DFT results

At the r2SCAN meta-GGA level, Ba2Ag4GaSn3 (P-4m2) shows a single-crystal elastic constant C11 of 89.1 GPa, a single-crystal elastic constant C12 of 25.5 GPa, a single-crystal elastic constant C13 of 45.5 GPa, a single-crystal elastic constant C33 of 79.6 GPa, a single-crystal elastic constant C44 of 21.4 GPa and a single-crystal elastic constant C66 of 17.6 GPa.

At the r2SCAN meta-GGA level, Zn₂K₄Rb₂O₅ (C2/m) shows a rubidium 4p occupation number per atom of 6.0, a normalized first moment of the occupied Rb 4p projected density of states about the VBM of -11.18 eV, a potassium 3p occupation number per atom of 6.0, a normalized first moment of the occupied K 3p projected density of states about the VBM of -12.96 eV, a zinc 3d occupation number per atom of 9.9 and a normalized first moment of the occupied Zn 3d projected density of states about the VBM of -5.13 eV.

According to r2SCAN+rVV10 shifted to the HSE06 gap, CeSrBr₆ (C2/c) has a refractive index n for 589 nm light polarised at 30° to the c axis of 1.99, a n(589 nm) at 19° from the a axis of 2.01 and a refractive index along the b axis at 589 nm of 2.03.

At the r2SCAN meta-GGA level, Sn₆Ru₄Ce (I4̄2m) shows a modulus of rigidity of 67.2 GPa, an E of 171 GPa, a Poisson ratio (ν) of 0.27, a mass density of 8.96 g/cm^3, a bulk modulus of elasticity of 126 GPa and a universal anisotropy of 0.10.

At the r2SCAN meta-GGA level, MnHoSi (Pnma) shows an E_form of -0.67 eV atom⁻¹.

According to r2SCAN+rVV10, HgGe₂S₂ (R3̄m) has an E above hull of 58 meV/atom, an E_coh of 3.19 eV atom⁻¹, a mass density of 5.88 g/cm^3 and a formation energy with SOC of -0.166 eV atom⁻¹.

According to r2SCAN meta-GGA, Li4ZrTiO6 (C2) has a hole eff. mass (8° from c) of 1.2 m₀, a m* of holes at 8° from the normal to (100) of 3.1 m₀ and a m_h* along b of 4.0 m₀.

According to r2SCAN+rVV10, C₁₆H₁₀N₄O₈Zn₂ (P2₁/c) has an average Bader charge of Zn of 1.41 e, an average Bader charge of C of 0.67 e, an average Bader charge of O of -1.25 e, an average Bader charge of N of -1.33 e and an average Bader charge of H of 0.18 e.